First-principles data

We ran rVV10 on C8H8Br4 [P21/c, #14] (1 GPa) and found that its hole eff. mass (directional harmonic avg.) is 1.355 m_e. We ran r²SCAN on BiCs3CuRb2Sb [R3m, #160] (4 GPa) and found that its hole eff. mass (directional harmonic avg.) is 0.985 m_e.